With r2SCAN+rVV10, we obtain for an F atom (bonded to 3 Ru of the surface; one of 3 alike) of reacted ClF3 (split into Cl (on Ru) and 3 × F (on Ru)) on pristine Ru(0001) (adsorbed at a surface density of 0.99 × 10¹⁴ per cm²) (remark: other products may be lower) a distance from F to the nearest surface Ru atom of 2.22 angstrom, a largest F(adsorbate)–Ru(surface) bond distance of 2.28 angstrom and a z coordinate relative to the highest non-hydrogen atom of the slab without adsorbate of 1.6 angstrom.